According to rev-vdW-DF2, P2 Pb1 Si1 in No. 156 has a unit cell dimension a of 3.749 angstrom, a c-axis lattice parameter of 8.605 angstrom, a ρ of 4.712 g/cm^3, a mean nearest-neighbor separation of 2.364 angstrom, a minimum distance from Pb to its nearest neighbors of 2.646 angstrom and a largest Pb–ligand distance in the first coordination shell of 2.646 angstrom. At the HSE06 level, Mg8 Se1 Te7 in No. 42 shows a calculated minimum direct band gap of 3.146 eV and a reciprocal of the direction-averaged inverse hole effective mass of 0.727 m_e.